Simulation summary

At the HSE06 level, a germanium-for-silicon substitution neighboring a boron-for-silicon substitution in β-Si3N4 in P63/m (charge 0, spin 1/2, about Cs symmetry, nucleus: Ge with 4 N at 1.81 to 1.89 Å, part of the defect, 1.89 Å from the atom with the most spin) shows a quadrupole coupling eQVzz/h of ⁷³Ge of 17.0 MHz, a field-gradient asymmetry η of 0.29, a net spin on the atom (in its Voronoi cell) of -0.005 electrons, a net s spin on the atom (in its PAW sphere) of -0.005 electrons, a net p spin on the atom (in its PAW sphere) of -0.011 electrons and a net d spin on the atom (in its PAW sphere) of 0.005 electrons.
According to r2SCAN molecular dynamics, the recoil ejection of H from the surface of diamond(100)-(2×1), with one H on each dimer atom (kick along the outward normal to the H atom, which has 1 H-C bond to the surface and is outermost, 1.01 nm² cell at 0 K) (remark: not checked against measurements) has an outward kinetic energy left to the H once it has escaped (estimated after a recoil of 4.908 eV) of 0.13 eV and an outward kinetic energy left to the H once it has escaped (estimated after a recoil of 6.765 eV) of 2.05 eV.